We ran DFT-PBE on PdAuSn8 [C222] (-1.5% biaxial strain in the (100) plane) and found that its theoretical band gap is 0.00 eV.